Compound, System, Functional, Remark, E − E_polar [meV per 5-atom cell]
single-layer In₂S₃ with an α-In₂Se₃-type structure, "at -4% biaxial strain, in a form with sixfold metals and the middle anion moved towards a lower metal, on the polar form's lattice", DFT (LDA), not checked against measurements, -161.58